Simulation summary

Calculations on C on O's site next to Sn on In's site in bixbyite In2O3 (Ia-3) (in its lowest form at each charge) with HSE (remark: the pair may not be bound; the supercell may bias an open shell's anisotropy; not checked against measurements) yield a lowest principal value of the force dipole tensor at defect charge q = +2, Fermi level at the top of the valence band (positive when it dilates the crystal) of -2.0 eV, a second-largest principal value of the elastic dipole tensor P$_{ij}$ at q = +2 with the Fermi level at the valence band edge (positive sign for expansion) of 5.6 eV and a P$_1$ in the +2 charge state for E$_F$ = E$_v$ (elastic dipole principal values ordered P$_1$ ≥ P$_2$ ≥ P$_3$, positive for dilatation of the crystal) of 12.7 eV.

With HSE, we obtain for an argon interstitial defect (Ar$_{\mathrm{i}}$) in tetragonal GeO$_2$ (in the lowest-lying minimum on its diffusion path) (remark: not checked against measurements) a lowest eigenvalue of the elastic dipole tensor in charge state 0 (positive for lattice expansion) of 16.4 eV, an intermediate eigenvalue of the elastic dipole tensor in charge state 0 (positive for lattice expansion) of 38.3 eV and a largest eigenvalue of the defect force-dipole tensor at charge 0 (positive when the defect expands the lattice) of 38.3 eV.